Task: estimate the r²SCAN result for SnGeO3 (space group C2/c).
Answer: nearest neighbours (Ge–O) 1.74 Å and nearest neighbours (Sn–O) 2.14 Å

Task: estimate the r²SCAN+rVV10 result for SnInCsCl6 (space group P312).
Answer: nearest neighbours (In–Cl) 2.53 Å, nearest neighbours (Sn–Cl) 2.84 Å and nearest neighbours (Cs–Cl) 3.43 Å